DFT results

Ba5Al5P (P-6m2), neutral P vacancy, 44-atom simulation cell by MS-PBEl → DOS within ~0.4 eV of EF 0.426 states/eV per atom
(110)-oriented Cd2HgTe3 surface (Cmc21), 13.8 Å thin film by r2SCAN+rVV10 → ionisation energy 5.47 eV
zinc-blende InP (F-43m), Ir substituting for In, 1 in 16 by DFT (r2SCAN) (remark: doubtful: the moment doesn't fit the electron count, so bands are partly filled on this k-mesh) → M_tot per cell 0.668 μB, maximum local spin moment 0.262 μB
SrAgAl6 (P4/mmm), neutral Ag vacancy, 32-atom cell by DFT (LDA) → DOS within ~0.4 eV of EF 0.306 states/eV per atom
Mg4La4ZnCd3In4 (P-43m) by hybrid DFT (HSE06) → theoretical electronic band gap 0.00 eV
LiPdH (P4/mmm), (110) surface, 9.7 Å film by WC → DOS within ~0.2 eV of EF 0.193 states/eV per atom
(100)-oriented NaAlSe2 surface (I4/mcm), 11.3 Å thin film by DFT (PBEsol) → surface energy 0.20 J/m²
BaSr2Ca4 (P3m1), neutral Ba vacancy, 28-atom simulation cell by DFT (r2SCAN) → maximum host-atom displacement 0.038 Å
(110)-oriented Sc8C2O surface (C2/m), 11.2 Å thin film by DFT (PBEsol) → vacuum work function 3.05 eV
ordered Hf2Se0.5S0.5 (P-6m2), N-for-S substitution, on 1 of 4 sublattice sites by DFT (r2SCAN) → length of lattice vector a 3.394 Å, lattice constant c 11.82 Å, doped-site bond distance d_avg, averaged over the 6 nearest neighbours 2.454 Å, relative change in volume per atom -2.287 %
Ti2NbMo3 (Amm2), (010) surface, 8.7 Å film by HISS (remark: doubtful: it includes the strain energy of another functional's geometry) → surface energy 2.76 J/m²
Ca2MnTaO6 (P21/m) by r2SCAN50 (remark: doubtful) → theoretical width of the largest electronic gap close to EF 5.694 eV
Ca3MnGa3Ge2, (10-10) film, about 12 Å thick (on the ordered crystal's own axes), with Sr for the outermost Ca by DFT (PBEsol) → theoretical electronic band gap 0.00 eV
YbCr4Al8 (I4/mmm), Co-for-Cr substitution, 12.5% Co substitution by vdW-DF2 (remark: doubtful; 4f moments left out) → DOS within ~0.4 eV of EF 0.755 states/eV per atom, degree of spin polarisation around EF -2.11 %, M_tot per cell 3.975 μB, maximum local spin moment 1.266 μB
Hf3ZrN3 (R3m) by SevenNet-0 (machine-learned potential) → mean atomic volume 13.5 Å³ per atom
ordered K2.5Li0.5As (R-3m) by optB86b-vdW → mean atomic volume 31.9 Å³ per atom